First-principles data

With DFT-r2SCAN, we obtain for an O atom (bonded to 1 Ga and 2 Zn; to 1 Ga and 3 Zn without the defect; 3.02 Å from the defect) at an O vacancy holding one H (charge +1; as H on metal; the missing O was bonded to 1 Ga and 3 Zn; nearest metals Ga at 1.9 Å, Zn at 2.1 Å, Zn at 2.7 Å, Zn at 3.3 Å and Zn at 3.4 Å) in InGaZnO4 in a low-density amorphous state at 5.53 g/cm³ (remark: not checked against measurements; a learned potential made the glass; without the cell's charged background, about 0.2 eV higher per unit of positive charge; with the core hole its sign may differ) an initial-state ΔBE(O 1s) vs. the O mean in the defect-free film of -0.61 eV and an initial-state ΔBE(O 1s) vs. the same atom without the defect of 0.11 eV.
With r2SCAN+SOC, we obtain for Li4RhH4 (#87) (crystal structure from r2SCAN) a specific Sharvin conductance, (001) plane of 0.421 ×10¹⁵ S/m², a specific Sharvin conductance, (100) plane of 0.319 ×10¹⁵ S/m², a specific Sharvin conductance, (110) plane of 0.310 ×10¹⁵ S/m², a specific Sharvin conductance, (101) plane of 0.417 ×10¹⁵ S/m² and a specific Sharvin conductance, (111) plane of 0.403 ×10¹⁵ S/m².